According to PBEsol, Ge1 N8 Si4 Sn1 (space group Pm) has a SnSi<sub>2</sub>N<sub>4</sub>–GeSi<sub>2</sub>N<sub>4</sub> mixing energy (Pm endmembers as reference) of 12.59 meV atom⁻¹.